First-principles data

AlHfY (P4/nmm, tetragonal) / DFT (PBEsol) / bulk elastic modulus 73 GPa
B<sub>7</sub>N<sub>4</sub>As<sub>3</sub> (I-4m2, tetragonal) / PET-OMat-S (machine-learned potential) / bulk elastic modulus 218 GPa
AlZnLiSc (F-43m, cubic) / HSE06 hybrid DFT / bulk elastic modulus 71 GPa
Ag<sub>3</sub>Ti (P6<sub>3</sub>/mmc, hexagonal) / DFT (PBEsol) / bulk elastic modulus 121 GPa
Ag3PdNi (P2/m) / SevenNet-0 (machine-learned potential) / bulk elastic modulus 126 GPa
Al<sub>2</sub>Pd<sub>2</sub>MgBa (P-3m1, trigonal) / HSE06 hybrid DFT / bulk elastic modulus 59 GPa
SnIrCoSc<sub>3</sub> (I4/mmm, tetragonal) / SevenNet-0 (machine-learned potential) / bulk elastic modulus 108 GPa
RhAg2Zn4 (I4/mmm) / PET-OMat-S (machine-learned potential) / bulk elastic modulus 99 GPa
SnPd<sub>2</sub>Ca (P4/mmm, tetragonal) / DFT (PBEsol) / bulk elastic modulus 99 GPa
VAg3Cu2 (P4/mmm) / DFT (PBEsol) (remark: not the ground state; doubtful) / bulk elastic modulus 148 GPa
ZrS2Br2 (C2/m) / BEEF-vdW / bulk elastic modulus 17 GPa
Rb2NaInI4 (P2/m) / PET-OMAD-S+D3(BJ) (machine-learned potential) / bulk elastic modulus 17 GPa
AuAgCa<sub>2</sub> (Fm-3m, cubic) / DFT (PBEsol) / bulk elastic modulus 50 GPa
AlNaPo<sub>2</sub> (I4/mcm, tetragonal) / PET-MAD-S 1.6 (machine-learned potential) / bulk elastic modulus 23 GPa
LiCeGe (P6<sub>3</sub>/mmc, hexagonal) / PET-OMat-S (machine-learned potential) / bulk elastic modulus 46 GPa
Zn<sub>7</sub>S<sub>4</sub>Se<sub>3</sub> (R3m, rhombohedral) / DFT (PBEsol) / bulk elastic modulus 72 GPa